Calculated properties

When CaNi4O8 (R-3m, rhombohedral) (biaxially strained by -3.6% in the (0001) plane) is calculated with CHGNet 0.3.0 (machine-learned potential), the energy relative to the unstrained structure is 14.34 meV/atom and the average in-plane stress (tensile positive) is -5.837 GPa. We ran PET-OMat-S (machine-learned potential) on CdHgSe2 (P3m1) (+1.5% uniaxial strain along [1-100], other dimensions held) and found that its frequency of the lowest Γ-point optical mode (negative values denote imaginary frequencies) is 28.32 cm^-1. We ran PBEsol on WCr3O8 (Cmmm, orthorhombic) (biaxially strained by +0.8% in the (001) plane) and found that its DOS near EF (about ±0.4 eV) is 0.293 states/eV per atom, its electron spin polarization in an energy window around EF is 68.98 %, its largest atomic spin magnetic moment is 2.490 μ_B, its energy relative to the unstrained structure is 1.404 meV/atom and its average in-plane stress (tensile positive) is 3.178 GPa. We ran r²SCAN on InBSF4 (F-43m, cubic) and found that its DOS near EF (about ±0.2 eV) is 0.052 states/eV per atom. We ran r2SCAN+rVV10 on VSnSe4 (P-3m1, trigonal) (biaxially strained by -3.6% in the (0001) plane) and found that its electron spin polarization in an energy window around EF is 67.44 % and its largest atomic spin magnetic moment is 1.398 μ_B. We ran PBE on CrTiCN (P4/mmm, tetragonal) and found that its DOS near EF (about ±0.2 eV) is 0.710 states/eV per atom, its ⟨vF⟩ is 2.930 10⁵ m/s, its electron spin polarization in an energy window around EF is 41.13 % and its largest atomic spin magnetic moment is 1.501 μ_B. When NbWSe4 (P-3m1) is calculated with LDA, the DOS near EF (about ±0.4 eV) is 0.388 states/eV per atom. We ran PET-MAD-S 1.6 (machine-learned potential) on ordered Sc0.5In0.5N (R-3m, rhombohedral) and found that its E_form is -1.1 eV atom⁻¹. We ran PBE+U on SrNi2Al2O6 (I4/mcm) and found that its E_form is -2.2 eV atom⁻¹. When ScSr2NbO6 (P4/mmm) is calculated with PBEsol, the calculated band gap Eg is 0.8 eV. We ran PBEsol on a sheet of W2SeTe3 (-0.75% biaxial strain in its plane) (remark: doubtful) and found that its DOS near EF (about ±0.2 eV) is 0.142 states/eV per atom. We ran LDA on NaTlF4 (R-3m, rhombohedral) (remark: without LO-TO splitting) and found that its highest Γ-point phonon frequency is 453 cm^-1. When Au2Ge2Se5 (P-3m1, trigonal) is calculated with PBE+SOC (remark: doubtful), the DOS near EF (about ±0.2 eV) is 0.482 states/eV per atom. When ordered Zr0.5Ti0.5Si2 (F222, orthorhombic) (under uniaxial strain of +3% in the [001] direction) is calculated with r²SCAN, the DOS near EF (about ±0.2 eV) is 0.342 states/eV per atom. When Pb3Sn2S2Se3 (R3m) is calculated with PBEsol, the E_form is -0.5 eV atom⁻¹. When In4S3Te3 (C2/m) is calculated with PBE+D3(BJ), the E_form is -0.4 eV atom⁻¹. We ran PBE on ordered Cd0.5Zn0.5O (Pmc2_1, orthorhombic) (under uniaxial strain of +2% in the [001] direction) and found that its atomic volume is 15 A^3/atom. We ran PET-OMAD-S (machine-learned potential) on ordered Ta0.5Nb0.5N (P2/m, monoclinic) and found that its E_form is -1.2 eV atom⁻¹. When AgH4GaO4 (P2/m, monoclinic) (under an applied pressure of 1 GPa) is calculated with PBE+D3(BJ), the unit cell dimension a is 4.458 Å, the cell length b is 3.155 Å, the c-axis lattice parameter is 6.346 Å, the mass density is 4.572 g cm⁻³, the average nearest-neighbor distance ⟨dNN⟩ is 1.220 Å and the minimum first-shell coordination distance d_min of O is 0.972 Å. We ran PET-OMAD-S (machine-learned potential) on ordered Sc0.75Al0.25N (Cmmm, orthorhombic) (biaxially strained by -1.6% in the (001) plane) and found that its atomic volume is 10 A^3/atom. When GaYAs2 (P3m1, trigonal) is calculated with MACE-MPA-0 (machine-learned potential), the second-order elastic constant C11 is 63.28 GPa, the second-order elastic constant C12 is 29.28 GPa, the second-order elastic constant C13 is 43.47 GPa, the second-order elastic constant C33 is 104.8 GPa and the second-order elastic constant C44 is -1.28 GPa. When ScAlO3 (R3c, rhombohedral) is calculated with SevenNet-0+D3(BJ) (machine-learned potential), the second-order elastic constant C44 is 101.3 GPa, the isotropic Poisson ratio (VRH) is 0.283, the vL (polycrystal) is 8.920 km s⁻¹, the polycrystalline shear wave velocity is 4.909 km s⁻¹ and the θD^el is 760.1 K. Experimentally, ScAlO3 (perovskite, Pnma) has a longitudinal speed of sound of 10.08 km/s (isotropic aggregate) and a transverse speed of sound of 5.72 km/s (isotropic aggregate value). When LiAlS2 (P3m1, trigonal) (biaxially strained by -1.5% in the (0001) plane) is calculated with PBEsol, the unit cell dimension a is 3.697 Å, the c-axis lattice parameter is 6.463 Å, the mass density is 2.128 g cm⁻³, the average nearest-neighbor distance ⟨dNN⟩ is 2.219 Å, the minimum first-shell coordination distance d_min of S is 2.124 Å and the maximum first-shell bond length around sulfur is 2.567 Å. We ran Stillinger-Weber (force field) on ordered Hg0.5Zn0.5S (P3m1, trigonal) (under uniaxial strain of +0.8% in the [0001] direction) and found that its frequency of the lowest Γ-point optical mode (negative values denote imaginary frequencies) is 71.10 cm^-1.